According to r2SCAN meta-GGA, triclinic MnIn2Pd3O8 (P-1, no. 2) has a total magnetic moment per atom of 0.26 Bohr magnetons per atom.
According to DFT (PBEsol), BaSr2Ru3O9 (P4/mmm) (remark: doubtful) has a total magnetic moment per atom of 0.33 Bohr magnetons per atom.
According to DFT (PBE), CuZn6O7 (Imm2) has a total magnetic moment per atom of 0.07 Bohr magnetons per atom.
According to r2SCAN meta-GGA, orthorhombic MnCaCsO3 (Cmce, no. 64) has a total magnetic moment per atom of 0.67 Bohr magnetons per atom.
According to PBE+D3(BJ), VSnSe4 (P2/m) (+1.2% uniaxial strain along [001]) has a total magnetic moment per atom of 0.13 Bohr magnetons per atom.
According to TPSS, rock-salt erbium arsenide (remark: not the ground state) has a total magnetic moment per atom of 1.44 Bohr magnetons per atom.
At the r2SCAN meta-GGA level, orthorhombic PdCo2 (Immm, no. 71) shows a total magnetic moment per atom of 1.37 Bohr magnetons per atom.
According to DFT (PBEsol), trigonal PdNi (P-3m1, no. 164) has a total magnetic moment per atom of 0.48 Bohr magnetons per atom.
According to r2SCAN meta-GGA, cubic Fe4BaSb12 (Im-3, no. 204) has a total magnetic moment per atom of 0.12 Bohr magnetons per atom.
At the PBE+U level, triclinic MnCuRbF6 (P-1, no. 2) shows a total magnetic moment per atom of 0.00 Bohr magnetons per atom.
According to WC, hexagonal MoLa2N2O2 (P-6m2, no. 187) (P = 6 GPa) has a total magnetic moment per atom of 0.13 Bohr magnetons per atom.
According to r²SCAN+rVV10, hexagonal ReNbS4 (P-6m2, no. 187) has a total magnetic moment per atom of 0.08 Bohr magnetons per atom.
At the PW91 level, monoclinic TiWV2O8 (Pm, no. 6) shows a total magnetic moment per atom of 0.28 Bohr magnetons per atom.
According to LDA+U, rhombohedral MnPbI4 (R-3m, no. 166) (biaxially strained by +1% in the (0001) plane, cell otherwise fixed) has a total magnetic moment per atom of 0.83 Bohr magnetons per atom.
According to DFT (PBEsol), cubic RuPbO3 (Pm-3m, no. 221) (remark: doubtful) has a total magnetic moment per atom of 0.30 Bohr magnetons per atom.
According to optB86b-vdW+U, orthorhombic MnTiO4 (Pmn2_1, no. 31) (remark: not the ground state) has a total magnetic moment per atom of 0.50 Bohr magnetons per atom.